Simulation summary

## W-Rh-Ni compound WRhNi4 (F-43m)
r²SCAN results
electron-phonon coupling strength λ: 0.271
electron mean free path at 300 K: 3.690 nm

## Ta-V-Cu-Zn compound TaVCu6Zn4 (I4/mmm)
SG4 results
computed energy band gap: 0.00 eV